HSE06 (partly with r2SCAN force constants) + T-matrix predicts that beryllium on the gallium site (Be_Ga) in β-gallium(III) oxide (tetrahedrally coordinated Ga site, charge state -1) (remark: not checked against measurements; the defect's scattering is probably a little low; a charged defect's resonance can depend on the cell's size; the change in the bonds probably reaches beyond the atoms calculated) has a ν_res, lowest resonant scattering frequency of phonons, sharp or broad, from phase shifts of 5.8 THz.